DFT results

With DFT-r2SCAN, we obtain for AgAu5Ge in P4/mmm an elastic constant (C11) of 145 GPa, an elastic constant (C12) of 103 GPa, an elastic constant (C13) of 114 GPa, an elastic constant (C33) of 154 GPa, an elastic constant (C44) of 25.6 GPa and an elastic constant (C66) of 10.6 GPa.
Calculations on Sr4Nb2O9 in P-1 with DFT-r2SCAN yield an elastic constant (C24) of -4.6 GPa, an elastic constant (C25) of -4.5 GPa, an elastic constant (C26) of 18.6 GPa, an elastic constant (C34) of 4.6 GPa, an elastic constant (C35) of -18.6 GPa and an elastic constant (C36) of 4.6 GPa.